Simulation summary

At the r2SCAN level, an As dopant on a S site in ordered Mg<sub>0.5</sub>Cd<sub>0.5</sub>S<sub>0.5</sub>Te<sub>0.5</sub> (I2<sub>1</sub>2<sub>1</sub>2<sub>1</sub>, orthorhombic) (1 in 8) shows a net magnetic moment of the simulation cell (spin only) of 1 μB and a highest spin moment of any atom of 0.418 μB.
At the PBEsol level, Cu substituting for Mn (site 2 of 3) in CsMnCl3 (R3m) (1 in 6) (remark: doubtful: the moment doesn't fit the electron count, so bands are partly filled on this k-mesh) shows a net magnetic moment of the simulation cell (spin only) of 5.814 μB and a highest spin moment of any atom of 4.360 μB.
According to PBEsol, the neutral S vacancy (site 1 of 3) in a sheet of ordered VSnS<sub>1.5</sub>Se<sub>2.5</sub> (36-atom cell) has a net magnetic moment of the simulation cell (spin only) of 2.03 μB and a highest spin moment of any atom of 0.606 μB.
According to r2SCAN, a Sn dopant on an Al site (site 4 of 4) in InAl<sub>2</sub>PAs<sub>2</sub> (P3m1, trigonal) (1 in 16) (remark: doubtful: the moment doesn't fit the electron count, so bands are partly filled on this k-mesh) has a net magnetic moment of the simulation cell (spin only) of 0.556 μB and a highest spin moment of any atom of 0.085 μB.
At the PBEsol level, the neutral Cr vacancy in CrBO<sub>4</sub> (I-4, tetragonal) (30-atom cell) shows a net magnetic moment of the simulation cell (spin only) of 3 μB and a highest spin moment of any atom of 0.747 μB.
At the PBEsol level, a Cd dopant on an In site (site 1 of 2) in ordered In<sub>0.5</sub>Ga<sub>0.25</sub>Al<sub>0.25</sub>N (I-4, tetragonal) (25% Cd) (remark: doubtful: the moment doesn't fit the electron count, so bands are partly filled on this k-mesh) shows a net magnetic moment of the simulation cell (spin only) of 0.838 μB and a highest spin moment of any atom of 0.154 μB.
According to rVV10, a Cl dopant on a S site (site 3 of 7) in P<sub>2</sub>S<sub>7</sub> (P-1, triclinic) (1 in 28) has a net magnetic moment of the simulation cell (spin only) of 1 μB and a highest spin moment of any atom of 0.331 μB.
According to mBEEF, Pd substituting for Zn in ZnGeO3 (Pnma) (1 in 8) has a net magnetic moment of the simulation cell (spin only) of 2 μB and a highest spin moment of any atom of 1.376 μB.
At the PBEsol+U level, a Sr dopant on an Y site in YLuO<sub>3</sub> (R-3, rhombohedral) (1 in 6) shows a net magnetic moment of the simulation cell (spin only) of 0.999 μB and a highest spin moment of any atom of 0.147 μB.
At the AM05 level, a Ta dopant on a Sn site in chalcopyrite zinc tin arsenide (1 in 8) shows a net magnetic moment of the simulation cell (spin only) of 0.926 μB and a highest spin moment of any atom of 0.452 μB.
According to r2SCAN+D4, the neutral Ca vacancy in calcium silicon nitride (I-42d, tetragonal) (64-atom cell) has a net magnetic moment of the simulation cell (spin only) of 2 μB and a highest spin moment of any atom of 0.154 μB.
At the PBEsol level, an Au dopant on a Cd site in Na<sub>2</sub>CdGe<sub>2</sub>S<sub>6</sub> (Cc, monoclinic) (1 in 4) shows a net magnetic moment of the simulation cell (spin only) of 1 μB and a highest spin moment of any atom of 0.241 μB.